First-principles data

## Sr2PbO4 [Pbam, orthorhombic], calculated at 300 K
r²SCAN results
median free path (heat carriers): 59 nm
median speed (heat carriers): 2.5 km/s
median lifetime (heat carriers): 21 ps

## Ba2ZnS2F2 [P-4m2, tetragonal]
r²SCAN results
isochoric specific heat at 298 K: 0.368 J/(g K)

## Si(SO4)2 [C2/m, monoclinic], calculated at 300 K
r2SCAN+rVV10 results
cubic forces at classical thermal displacements percent of harmonic: 12
four phonon percent of heat carrying phonons scattering: 27
tunnelling percent of conductivity: 4

## PbUO4 [Pbcm, orthorhombic]
r²SCAN results
vibrational free energy (50 K): 49 meV/atom
vibrational free energy (100 K): 45 meV/atom
vibrational free energy (200 K): 28 meV/atom
vibrational free energy (298 K): 3 meV/atom
vibrational free energy (600 K): -114 meV/atom
vibrational free energy (1000 K): -326 meV/atom

## CdC5ONH5Cl2 [C2/c]
HSE06 results
electronic permittivity: 2.91
refractive index: 1.71
birefringence: 0.221
reflectance below the gap: 0.068
electronic polarisability: 17.4 Å³ per formula unit

## rutile NbO2 [P42/mnm], O 1s core level, reference: IrO2, in space group 136
r²SCAN results
binding energy from the Fermi level: 530.44 eV
binding energy shift: 0.44 eV
initial state part of the shift: -0.09 eV
screening part of the shift: 0.53 eV

## BaGeB2Se6 [P1, triclinic]
r²SCAN results
mean longitudinal polar phonon: 17 meV

## Ca2GaRhO5 [Cmc21, orthorhombic]
r²SCAN results
remark: signs depend on the cell's orientation
piezoelectric strain coefficient (d15): 15.0 pC/N
piezoelectric strain coefficient (d24): 2.6 pC/N
piezoelectric strain coefficient (d31): -0.3 pC/N
piezoelectric strain coefficient (d32): -5.8 pC/N
piezoelectric strain coefficient (d33): 20.0 pC/N

## PdBi [P63/mmc, hexagonal]
r²SCAN results
root mean square Fermi speed: 1.04 ×10⁶ m/s
coupling weighted logarithmic mean phonon energy: 7.8 meV
coupling weighted root mean square phonon energy: 9.6 meV
lambda times mean square phonon energy: 42 meV²
phonon energy below which half of lambda lies: 7.6 meV
highest phonon energy: 22 meV

## As2Se3 [P-1, triclinic], calculated at 300 K
r2SCAN+rVV10 results
frequency below which heat is carried (50%): 25 cm-1
frequency below which heat is carried (90%): 94 cm-1

## Cr3(PO4)2 [P21/c, monoclinic], calculated at 300 K
r2SCAN+U results
lattice thermal conductivity (a): 5.7 W/(m K)
lattice thermal conductivity (b): 5.6 W/(m K)
lattice thermal conductivity (c): 6.8 W/(m K)

## HgCd3S4 [Pmn21, orthorhombic]
r2SCAN+rVV10 and r2SCAN results
elastic constant (C44): 13.0 GPa
elastic constant (C55): 13.0 GPa
elastic constant (C66): 14.2 GPa